| formula | symmetry | method | density [g/cm³] | mean distance to the nearest neighbour [Å] | lattice constant a [Å] | lattice constant c [Å] | mean distance from the Gd site to its 16 nearest neighbours [Å] |
|---|---|---|---|---|---|---|---|
| Gd$_{2}$MnIr$_{4}$As$_{3}$ | #115 | DFT (PBEsol) | 13.18 | 2.559 | 4.108 | 10.18 | 3.204 |